First-principles data

Formula; Space group; Case; Theory; Remark; E_surf [J/m2]
KLiS; P63/mmc; (11-20) face, 10.4-Å-thick slab; r2SCAN; -; 0.54
CrAl2; I41/amd; (001) surface, 5.8 Å film; PBEsol; -; 1.82
RuCoNiAl; I-4m2; (100) face, 7.2-Å-thick slab; MACE-MPA-0 (machine-learned potential); -; 2.30
TiPdP; Pnma; (001) face, 14.6-Å-thick slab; HSE06; doubtful: it includes the strain energy of another functional's geometry; 1.79
Cs2Rb2HgBi2; R-3m; (11-20) surface, 9.5 Å film; SevenNet-0 (machine-learned potential); -; 0.13
MnCo; Pmma; (100) face, 9.7-Å-thick slab; PBEsol; -; 3.29
MgTi2Ga2; P4/mbm; (100) face, 6.9-Å-thick slab; SevenNet-0 (machine-learned potential); -; 1.58
LaFeO3; R-3c; (11-20) surface, 5.4 Å film; LDA+SOC; doubtful: it includes the strain energy of another functional's geometry; 1.17